- α-quartz SiO₂ (P3₂21, No. 154), nearest-neighbor C_O–Naᵢ pair, net charge -1 e: r2SCAN q_Bader(Si) for one atom 3.3 Å from the defect center 3.14 e, q_Bader(O) for one atom 3.4 Å from the defect center -1.64 e, q_Bader(Si) for one atom 3.7 Å from the defect center 3.14 e, q_Bader(O) for one atom 3.9 Å from the defect center -1.65 e, q_Bader(Si) for one atom 4.0 Å from the defect center 3.21 e, q_Bader(O) for one atom 4.1 Å from the defect center -1.64 e
- bare Si(100), with buckled dimers (p(2×2)), surface Si atom (bonded to 3 Si, and to Cl of the adsorbate; 0.5 Å below the adsorbate-free surface's top heavy atom; one of 2 alike) beside intact adsorbed InCl3, coverage 0.85 per nm²: r2SCAN on r2SCAN+rVV10 geometries (remark: partly dissociated, with a bond stretched by over 18%; at best metastable, as a reacted form is lower) Bader atomic charge q(Si) in the electronic ground state 0.31 e, final-state partial charge on Si from Bader analysis, including the charge of the core hole -0.68 e